Computed values

We ran HISS on C at an interstitial site (Cᵢ) in monoclinic hafnium(IV) oxide (spin-polarized, total moment 1 μB at charge state -3 and 0 μB at charge state -4, not the lowest-energy structure but a metastable one at charge state -3) (remark: one charge is never the lowest (negative U); the same atoms are lower as another defect; an unsure charge correction; such barriers missed their lab check, and real ones can be far lower) and found that its classical activation energy for electron capture at charge -3, from the CC diagram is 0.06 eV and its Eb (Marcus), electron capture, q = -3 is 0.07 eV.